* Rb2NaPaSe4 (space group P2/m): r2SCAN+rVV10 Rb 4p orbital occupancy per atom 6.0, centroid of the occupied Rb 4p PDOS (E$_{VBM}$ = 0) -10.59 eV, Pa 6d orbital occupancy per atom 2.7, Pa 5f orbital occupancy per atom 1.7, centroid of the occupied Pa 5f PDOS (E$_{VBM}$ = 0) -0.94 eV, Se 4p orbital occupancy per atom 4.7
* Cd$_{2}$SnSiAs$_{4}$ (space group I$\bar{4}$, tetragonal): r2SCAN+rVV10 basal-plane hole effective mass 0.49 mₑ, effective hole mass along the crystallographic c axis 0.38 mₑ